When a Zn atom (bonded to 4 O; 3.82 Å from the defect) at interstitial H (charge -1; as H on metal; nearest metals In at 1.8 Å, Zn at 1.9 Å, Zn at 2.1 Å, Zn at 2.3 Å and In at 3.2 Å) in amorphous InGaZnO4 (cooled at 3 K/ps) is calculated with HSE06 on r2SCAN geometries (remark: such values missed their lab check; a learned potential made the glass; usually not the lowest form at this charge; includes a lasting rearrangement of the glass), the ⁶⁷Zn quadrupole coupling C_Q (eQV_zz/h) is -24.5 MHz.